Simulation summary

Calculations on S substituting for Ni at the Σ3 (112)[1-10] symmetric tilt grain boundary in CsCl-type NiAl (substituting on the most open Ni site, one solute atom per 0.80 nm²) with DFT (r2SCAN) (remark: not checked against measurements) yield a segregation energy from a substitutional site in bulk NiAl (negative if bound) of -0.35 eV.
With rev-vdW-DF2, we obtain for adsorbed N(CH3)2 on the Si-terminated (011) facet of IrSi (axes chosen so that b < a < c) a shortest bond from adsorbate N to surface Si of 1.73 Å, a longest C-H bond length within the adsorbate of 1.11 Å and a C-N bond length within the adsorbate of 1.45 Å.
Calculations on dimethylbis(methylcyclopentadienyl)hafnium adsorbed on amorphous Si3N4 film surface with NH2 and NH site densities of 4.3 and 4.3 nm⁻², respectively (2.33 nm² cell) with transition-state theory on ωB97M-V//r2SCAN+rVV10 (remark: not checked against measurements; one patch of a glass that a learned potential made; the slab has a lower form) yield a Arrhenius activation energy of molecular desorption (250 °C) of 0.86 eV, a log10 of the rate constant of molecular desorption in s⁻¹ (150 °C) of 7.6, a log10 of the rate constant of molecular desorption in s⁻¹ (250 °C) of 9.6, a log10 of the rate constant of molecular desorption in s⁻¹ (350 °C) of 10.9 and a log10 of the rate constant of molecular desorption in s⁻¹ (450 °C) of 11.8.
Calculations on hafnium silicon selenide (HfSiSe) [P4/nmm, tetragonal] (r2SCAN structure) with DFT (r2SCAN) yield a mean Fermi velocity of 8.04 ×10⁵ m/s.
With detailed balance with unit sticking on r2SCAN+rVV10//rev-vdW-DF2, we obtain for HF* on TiSi2(131) (C54 phase, Si/Ti termination, cell with a < b < c) (remark: the same calculation in rev-vdW-DF2 missed its lab check on binding energies) a log10 of the desorption rate constant in s⁻¹ (200 °C) of 5.3, a log10 of the desorption rate constant in s⁻¹ (300 °C) of 7.0 and a log10 of the desorption rate constant in s⁻¹ (400 °C) of 8.2.
With harmonic transition-state theory on rev-vdW-DF2, we obtain for scission of RhF6* into RhF5* and F* on Si-terminated MnP-type RhSi(011) (cell axes ordered b < a < c) (remark: this method missed its lab check on barriers; it probably has a faster way to split) a log10 of the forward rate constant in s⁻¹ (200 °C) of 10.6, a log10 of the forward rate constant in s⁻¹ (300 °C) of 11.0, a log10 of the forward rate constant in s⁻¹ (400 °C) of 11.3, a log10 of the backward rate constant in s⁻¹ (300 °C, per site at unit coverages) of -12.9 and a log10 of the reaction probability per collision from the gas (300 °C) of 0.0.
With r2SCAN+rVV10, we obtain for a parallel bilayer of GaSe-type AlTe on InSe with its upper layer shifted 5/6 of the cell's long diagonal from AbbA AbbA stacking (sites lettered from the bottom, anions in capitals, strained to a common lattice, AbbA BccB is at 1/3) (remark: not checked against measurements) an energy relative to AbbA BccB stacking of 52.60 meV per unit cell, an interlayer spacing between the facing atomic planes of 3.783 Å and an electrostatic potential step (vacuum above minus below) of 80.6 mV.
Calculations on Cu(100) with one Cu atom 1.8 Å below the surface replaced by In with RPBE on rescaled rev-vdW-DF2 geometries (remark: the same calculation in rev-vdW-DF2 missed its lab check on pure metals) yield a substitution energy (In taken from gaseous InH3 minus 3/2 H2, Cu returned to solid Cu) of -1.23 eV and a segregation energy (from the like site 5.4 Å deep, negative if this site is favored) of 0.14 eV.
With ωB97M-V//PBE0-D3(BJ), we obtain for the gas-phase reaction SiH2(NMe2)2 → SiH(NMe2)2 + H a bond dissociation enthalpy at 298 K of 390.1 kJ/mol, a Gibbs energy of reaction at 298 K and 1 bar of 353 kJ/mol, a Gibbs energy of reaction at 500 K and 1 bar of 327 kJ/mol and a Gibbs energy of reaction at 700 K and 1 bar of 300 kJ/mol.
With r2SCAN+rVV10, we obtain for bis(ethylcyclopentadienyl)ruthenium adsorbed on a full inhibitor layer of pyridine (bound by pyridine → pyridine*; 2.5 per nm²) on clean (0001) facet of Ru (1.57 nm² cell) (remark: not checked against measurements) a molecular adsorption energy (negative if bound) of -0.93 eV.
With DFT (r2SCAN), we obtain for an H atom (of a hydroxyl; nearest O at 0.974 and 2.07 Å; its O has Ga at 1.96 Å (which has 4 O), Zn at 2.03 Å (4 O), Zn at 2.32 Å (4 O)) at an O vacancy holding two H (charge +2; as one H on metal and a hydroxyl; the missing O was bonded to 1 Ga and 3 Zn; nearest metals Zn at 1.8 Å, Zn at 1.9 Å, Zn at 2.7 Å, Ga at 3.1 Å and In at 3.4 Å) in am-InGaZnO4 (remark: such values missed their lab check, which had only other elements; a learned potential made the glass) a quadrupole coupling C_Q of ²H of 0.272 MHz and a field-gradient asymmetry η of 0.04.
With B3LYP-D4/C-PCM with no outer waters, we obtain for [Fe(HCO3)(OH)(H2O)4]+ in aqueous media (octahedral, sextet, ligand bound by 1 O, protonated at O; ligand, in any protonation state: carbonate) a O-H bond length of the most positive H of 0.972 Å, a zero-point energy of 369.6 kJ/mol and a coordination number of Fe of 6.
With DFT (r2SCAN), we obtain for HfO2 (Pca2₁) doped with Si at 6.25% of the cation sublattice ((001) film at -3% biaxial strain, one quasi-random Hf30Si2O64 cell, uniform polarization reversal with the polar and spacer layers swapping roles) (remark: the same calculation in r2SCAN+rVV10 missed its lab check; real films switch at far lower fields) an intrinsic coercive field from the path's steepest slope (forward) of 18.3 MV/cm and an intrinsic coercive field from the path's steepest slope (backward) of 18.2 MV/cm.
Calculations on Pt vacancy in PtAl [P213] with DFT (PBEsol) (remark: the same calculation in r2SCAN missed its lab check on diffusion in compounds) yield a migration barrier of 2.38 eV and an activation energy of diffusion, formation plus migration (stoichiometric crystal at 300 °C) of 3.94 eV.
Calculations on a pair made of interstitial N and substitutional As in c-silicon (charge +1, spin 1/2, about C1 symmetry, nucleus: Si with 4 Si at 2.37 to 2.46 Å, 3.3 Å from the atom with the most spin) with PBEsol on HSE06 geometries (remark: this charge is never the stable one) yield a net spin on the atom (in its Voronoi cell) of 0.052 electrons.
Calculations on the reaction O-H* + Ru(PhEt)(Et-chd) → O-Ru(PhEt)(Et-chd·H)* (Ru(PhEt)(Et-chd) = (1-ethyl-1,4-cyclohexadiene)(ethylbenzene)ruthenium) at a full inhibitor layer of acetic acid (bound by AcOH + OH* → C2H3O2* + H2O; 0.7 per nm²) on methylated amorphous SiO2 (a model of SiOCH), with 2.8 Si-CH3 and 1.4 OH per nm² (1.45 nm² cell, gas at 10 Pa) with transition-state theory on r2SCAN+rVV10 (remark: not checked against measurements; crowded by its periodic images; one patch of a glass that a learned potential made; the product can fall back, so it assumes a further step that takes 1 s; the slab may have a lower form; with estimated vibrations) yield a log10 of the net rate per site in s⁻¹, ignoring competing reactions (150 °C) of -19.4, a log10 of the net rate per site in s⁻¹, ignoring competing reactions (250 °C) of -18.8 and a log10 of the net rate per site in s⁻¹, ignoring competing reactions (350 °C) of -18.3.
With B2GP-PLYP-D3(BJ)//ωB97X-D3(BJ), we obtain for Cl⁻ production by DEA to gas-phase TaClBr3 with TaBr3 as the neutral fragment (remark: not checked against measurements; a ground state's spin is unsure) a thermochemical threshold energy at 0 K of 1.07 eV.
Calculations on an O atom (neighbours Zn at 2.05 Å (which has 5 O), Zn at 2.05 Å (4 O), In at 2.15 Å (5 O), In at 2.22 Å (4 O); 2.39 Å from the defect) at an O vacancy (charge +1; the missing O was bonded to 2 In and 2 Zn; nearest metals In at 1.7 Å, Zn at 2.0 Å, Zn at 2.3 Å, Ga at 3.0 Å and In at 3.1 Å) in amorphous phase of In-Ga-Zn-O with 1:1:4 cation stoichiometry with DFT (r2SCAN) (remark: a learned potential made the glass; this form is never the stable one in HSE06) yield a net s spin on the atom (in its PAW sphere) of 0.004 electrons and a net p spin on the atom (in its PAW sphere) of 0.056 electrons.
With DFT (r2SCAN), we obtain for shear displacement of 1/6[11-2] across the (111) slip plane in boron nitride (BN) [F-43m, cubic] (in the glide set) (remark: not checked against measurements) a unstable stacking fault energy (relaxed only along the normal) of 3567 mJ/m², a fraction of the slip at the energy's maximum (relaxed only along the normal) of 0.5, a greatest restoring stress (relaxed only along the normal) of 78.72 GPa and a fault energy after the whole slip (relaxed only along the normal) of 208 mJ/m².
Calculations on the initial uptake of Mo(CO)6 after the inhibitor benzenethiol (100 Pa; a full layer wherever it stays) on clean molybdenum (110) versus OH-terminated amorphous SiO2 (4.1 OH/nm²) (precursor at 10 Pa) with transition-state theory on optB88-vdW//r2SCAN+rVV10 (no better than guessing on published processes) (remark: r2SCAN+rVV10 missed its lab check on sticking probabilities; first steps on ideal surfaces, not a film's selectivity; one patch of a glass that a learned potential made; the slab has a lower form; this approach missed its lab check on selectivity; uptake on Mo(110) may be too high) yield a log10 of the uptake rate on Mo(110) over that on SiO2 (150 °C) of -0.6, a log10 of the uptake rate on Mo(110) over that on SiO2 (250 °C) of -1.1 and a log10 of the uptake rate on Mo(110) over that on SiO2 (350 °C) of -1.4.
Calculations on strontium aluminum silicide (SrAlSi) [P-6m2, hexagonal] (r2SCAN structure) with r2SCAN + SOC + Boltzmann transport with a constant relaxation time (remark: the same calculation in r2SCAN missed its lab check on Hall coefficients for a constant mean free path; the mean Hall coefficient's sign depends on the scattering that is assumed) yield an ordinary weak-field Hall coefficient at 295 K (negative if electron-like) (field along a) of 1.47 ×10⁻¹⁰ m³/C, an ordinary weak-field Hall coefficient at 295 K (negative if electron-like) (field along c) of -0.363 ×10⁻¹⁰ m³/C and an ordinary weak-field Hall coefficient at 295 K (negative if electron-like) (averaged over directions) of 0.861 ×10⁻¹⁰ m³/C.
With rev-vdW-DF2, we obtain for Mo(C6H6)(CO)3 on the (110) surface of molybdenum precovered with 11.4 oxygen atoms per nm² (1.75 nm² cell) (remark: the layer rearranges into a higher form than its reference, and a lower one may exist; the layer has a lower arrangement that the search missed) a shortest bond from adsorbate Mo to surface Mo of 2.85 Å, a shortest bond from adsorbate C to surface Mo of 2.09 Å, a shortest bond from adsorbate O to surface Mo of 2.06 Å, a longest Mo-C bond length within the adsorbate of 2.39 Å, a longest C-C bond length within the adsorbate of 1.42 Å and a longest C-O bond length within the adsorbate of 1.33 Å.
With PBEsol on r2SCAN+rVV10 geometries, we obtain for wurtzite GaN, 180° DW, (10-10) wall plane, V_N at the wall (the zigzag inversion boundary IDB*, charge +1, one defect per 99 Å² of wall, wall moving held flat) (remark: not checked against measurements) a barrier for the same area of wall without the defect of 3.305 eV.
Calculations on the aqueous oxidation of the Si-Si bond of SiH(OH)-SiH2 in the ring SiH(OH)(SiH2)3 (a cluster model of amorphous silicon) by peracetic acid (3 further explicit waters, etchant at 1 mol/L, multistep oxidation) with LC-ωPBE-D3(BJ)/SMD//B3LYP-D4 (remark: this method missed its lab check; the change with temperature is unreliable) yield a log10 of the Eyring rate per bond in s⁻¹ (80 °C, 1 mol/L of etchant) of -1.5.